* PdSi (Pnma), randomly placed Pd atoms on Si sites, 6.2 per 100 lattice sites, or 12% of the Si sites: PBEsol (remark: a cell changed shape, which a film might not allow) calculated density 8.26 g cm⁻³, volumetric strain with respect to the ideal crystal with an equal number of sites (error bar of at least 0.5 percentage points) -0.2 %
* CH2CCH(ads) → CHCCH(ads) + H(ads) on Si-terminated PtSi(011) (axes b < a < c): rev-vdW-DF2 (remark: not checked against measurements) reaction energy with each species adsorbed separately -0.40 eV
* bare Cu(111) surface, ordered monolayer of the carboxylic acid C13H23F3O2 (R-COOH → RCOO* + ½ H2, R = 12,12,12-trifluorododecyl), 3.64 molecules per nm², 1 per cell: optB88-vdW on rev-vdW-DF2 geometries (remark: not checked against measurements; noisy by about 0.05 eV) substrate workfunction (WF) before SAM deposition 5.08 eV
* O vacancy in a stack of orthorhombic Hf0.5Zr0.5O2 between W(001) electrodes, 4.1 Å from the electrode's outer plane at interface 1, in the orthorhombic Hf0.5Zr0.5O2, at a site bonded to 1 Hf + 2 Zr, 7.5×10¹³ per cm²: r²SCAN (remark: one site in one model; not checked against measurements) E^f at E_F of the metal electrode, vs. O2 molecules 6.42 eV, oxygen scavenging energy of this site, with the O ending as an interstitial in the electrode interior (negative = favorable) 6.03 eV, energy to move O from this site to the nearer interface (negative if favorable) 1.34 eV
* monoclinic hafnium(IV) oxide, substitutional ruthenium on the hafnium site: DD-RSH-CAM (remark: less sure for a partly filled d or f shell) transition level (−2/−4) above E_v 6.16 eV, transition level (−2/−4) below E_c 0.62 eV
* a free-standing (011) film of 8 cation layers cut from polar orthorhombic (Pca21) Hf0.5Zr0.5O2, polar axis c, Hf and Zr in alternate planes, with 1 H2O taken up on each face per 37 Å² cell: r²SCAN on r²SCAN+rVV10 geometries (remark: not checked against measurements) relative energy of the parent bulk polymorph, referenced to bulk monoclinic P21/c 54.6 meV per cation
* pristine p(2×2)-reconstructed Ge(100) with buckled dimers, Xe atom (no bond to the surface) of reacted XeF2 (split into Xe (with no bond to the surface) and 2 × F (on Ge)), coverage 0.78 per nm²: PBEsol ΔSCF on r²SCAN+rVV10 geometries (remark: not checked against measurements; other products may be lower) Xe 3d5/2 BE shift from Xe with 2 bonded F neighbors in XeF2 vapor -4.41 eV
* reduced-density amorphous InGaZnO4 (ρ = 5.24 g cm⁻³), O atom (bonded to 2 In and 2 Zn at 1.92 to 2.23 Å), defect-free, quenched sample 5: HSE06 on r²SCAN geometries (remark: such values missed their lab check; a learned potential made the glass) electric quadrupole coupling constant C_Q of the O-17 nucleus 1.67 MHz
* H at an interstitial site in amorphous In-Ga oxide (In:Ga = 1:2 at. ratio), 180-atom sample no. 7: DD-PBE0 + transition-state theory with r²SCAN prefactors (remark: a learned potential made the glass; the activation energy is too high, to judge by measurements) log10 diffusion coefficient (cm²/s) of the defect with charge +1 at T = 100 °C -19.3, log10 diffusion coefficient (cm²/s) of the defect with charge +1 at T = 200 °C -15.6, log10 diffusion coefficient (cm²/s) of the defect with charge +1 at T = 300 °C -13.2, log10 diffusion coefficient (cm²/s) of the defect with charge +1 at T = 400 °C -11.5
* gaseous TiH3Cl, name: chlorotrihydridotitanium: binary-encounter-Bethe (BEB) theory on Hartree-Fock orbitals with an ωB97M-V threshold (remark: not checked against measurements; Hartree-Fock's electronic state may differ from DFT's) total electron-impact ionization cross section Q_ion(12 eV) 0.0857 Å², total electron-impact ionization cross section Q_ion(15 eV) 1.10 Å², total electron-impact ionization cross section Q_ion(20 eV) 3.27 Å², total electron-impact ionization cross section Q_ion(30 eV) 5.86 Å², total electron-impact ionization cross section Q_ion(50 eV) 7.69 Å², total electron-impact ionization cross section Q_ion(70 eV) 7.99 Å²
* amorphous Al2O3 film surface carrying 7.2 fluorine atoms per nm², reaction Al* + 3 F* → Al vacancy + AlF3(g) at a top Al atom (originally bonded to 2 O and 2 F), 1.11 nm² cell: ωB97M-V//r²SCAN+rVV10 (remark: not checked against measurements; one patch of a glass that a learned potential made; the surface is metastable, as it has a lower form) E_des(etch product) 3.16 eV
* amorphous mixed oxide of indium, gallium and zinc in the atomic proportions 5:1:6, O atom (bonded to 3 In; 2.72 Å from the defect) at an O vacancy (charge 0; the missing O was bonded to 2 In and 2 Zn; nearest metals Zn at 1.7 Å, In at 1.8 Å, In at 2.0 Å, Zn at 2.4 Å and Zn at 3.1 Å): r²SCAN (remark: such values missed their lab check; a learned potential made the glass) electric quadrupole coupling constant C_Q of the O-17 nucleus -2.94 MHz, quadrupolar asymmetry 0.60